Calculated properties

- α-cristobalite SiO2(101) with 4.9 single silanols per nm², Sn atom (in C6H20HfN3O3Sn; bonded to 3 O and N, and to 2 O of the surface) of the adsorbed product of the step Sn-O-H* + Hf(NMe2)4 → Sn-O-Hf(NMe2)3* + HNMe2 (earlier: SnCl4 binds at O-H and loses Cl as HCl, then H2O replaces the grafted group's Cl with OH, releasing HCl (three times)), coverage 0.61 per nm²: PBEsol ΔSCF on r²SCAN+rVV10 geometries (remark: not checked against measurements; the product may have lower forms; less sure, as electrons probably drifted into a level that the hole pulls down) Sn 3d5/2 core-level shift with respect to Sn bound to 4 Cl atoms in gaseous SnCl4 -2.15 eV